Calculated properties

clean TiN(100) surface after addition of 8.4 Cl/nm², recoil ejection of TiCl from the surface, single 10.87 eV recoil event, entire TiCl fragment knocked perpendicularly away from the surface, initially held by 5 Ti–N bonds with its Ti atom 2.21 Å lower than the highest atom, lateral cell area 0.71 nm², 0 K
functional: r2SCAN molecular dynamics
magnetisation integrated within the TiCl group's atomic spheres at t = 89.16 fs: 1.54 μ_B
magnetisation integrated within the TiCl group's atomic spheres at t = 105.13 fs: 1.61 μ_B
magnetisation integrated within the TiCl group's atomic spheres at t = 121.13 fs: 1.71 μ_B
magnetisation integrated within the TiCl group's atomic spheres at t = 140.78 fs: 1.86 μ_B
magnetisation integrated within the TiCl group's atomic spheres at t = 166.04 fs: 1.98 μ_B
magnetisation integrated within the TiCl group's atomic spheres at t = 194.11 fs: 1.96 μ_B